ωB97M-V//ωB97X-D3(BJ) gives the gas-phase ligand exchange NiCl2 + BH3 → NiHCl + BH2Cl (remark: not checked against measurements) a molar reaction enthalpy Δ_rH at T = 298 K of 42.8 kJ/mol, a ΔG of reaction at 100 °C and 1 bar of 31.1 kJ/mol, a ΔG of reaction at 200 °C and 1 bar of 27.5 kJ/mol, a ΔG of reaction at 300 °C and 1 bar of 23.9 kJ/mol and a ΔG of reaction at 400 °C and 1 bar of 20.1 kJ/mol.